Li$_3$VTe$_4$ in P$\bar{4}$3m by HSE → calculated density 3.357 g/cm3, average nearest-neighbor distance ⟨d$_{NN}$⟩ 2.593 Å, lattice constant a 6.604 Å, average of the 4 shortest interatomic distances from the Li site 2.759 Å
Pb$_3$HfTi$_2$O$_9$ in Pm by MACE-MPA-0 (machine-learned potential) → ΔH$_f$ -2.5 eV per atom
Pu$_2$InGe in P4/mmm by DFT-LDA (remark: not the ground state) → ΔH$_f$ -0.4 eV per atom
C$_8$H$_8$O$_2$Te$_2$ in P$\bar{1}$, +1% biaxial strain in the (001) plane by HSE06+D3 → average volume per atom 13 Å3/atom
C$_3$H$_{20}$N$_4$S$_{10}$ in Fmm2, at 1 GPa by rVV10 (remark: without LO-TO splitting) → highest Γ-point phonon frequency 3070 cm-1
CrAu$_3$ in I4/mmm by SevenNet-l3i5 (machine-learned potential) → bulk modulus B$_0$ 118 GPa
ReNiSn in P-43m by MS0 → N(E) within ~0.4 eV of E$_F$ 0.918 states/eV per atom, spin polarization around the Fermi energy 4.91 %, maximum local spin moment 0.396 μ_B
HgCd$_2$S$_2$Se in R3m by HSE → calculated E$_g$ 1.0 eV
Pb7SnS6Se2 in C2/m, -1.5% biaxial strain in the (100) plane, other dimensions held by PET-OMAD-S (machine-learned potential) → strain energy E$_s$ 4.263 meV atom⁻¹, ⟨σ$_∥$⟩ (tension positive) -1.791 GPa
Pb$_2$CdS$_2$Se in Imm2, +0.75% shear strain between [001] and [100] by evGW0@r2SCAN → calculated E$_g$ 1.1 eV
Ag$_4$Mg$_5$Ga in P4/mmm by vdW-DF-cx (remark: doubtful: it includes the strain energy of another functional's geometry) → ΔH$_f$ -0.2 eV per atom
NaAlSe$_2$ in I$\bar{4}$2d, -0.8% uniaxial strain along [110] by GGA-PBEsol → calculated E$_g$ 2.5 eV
AgCuBi in I4/mmm by PET-MAD-S 1.6 (machine-learned potential) (remark: without LO-TO splitting) → highest Γ-point phonon frequency 166 cm-1
In$_3$Ga$_3$P$_2$As$_4$ in P3m1, +2.4% biaxial strain in the (11-20) plane by GGA-PBEsol → average volume per atom 25 Å3/atom
V3SnO8 in P2, +2.25% biaxial strain in the (100) plane, other dimensions held by GGA-PBEsol → magnetic moment 0.2 μB per atom
SrNbPSe2 in P4/mmm by SevenNet-l3i5 (machine-learned potential) → G$_{Hill}$ 17.16 GPa, VRH Young's modulus 47.61 GPa, second-order elastic constant C$_{11}$ 113.2 GPa, second-order elastic constant C$_{12}$ 43.45 GPa, second-order elastic constant C$_{13}$ 36.88 GPa, second-order elastic constant C$_{33}$ 183.4 GPa
MgYCu$_2$ in Fm$\bar{3}$m by PET-OMat-S (machine-learned potential) → lowest zone-center optical phonon frequency (negative if imaginary) 77.01 cm-1
FeCSi in C2/m, on the lattice of FeBSi by r²SCAN → magnetic moment 0.5 μB per atom
CH$_3$SiNO in Pnma, -1% biaxial strain in the (001) plane by RS-DDH → calculated minimum direct band gap 9.316 eV
Mg2Zn2STe3 in R3m by r²SCAN → calculated minimum direct band gap 0.944 eV
KClF6 in R-3m by DFT-LDA → calculated E$_g$ 2.8 eV
CdNi$_2$Br$_6$ in P$\bar{3}$1m by HLE16 → magnetic moment 0.4 μB per atom
ZrZnPbAl in Pmmm by MS-B86bl → average volume per atom 20 Å3/atom
Co$_2$Ag$_3$Cu$_3$ in Amm2 by HSE → calculated E$_g$ 0.0 eV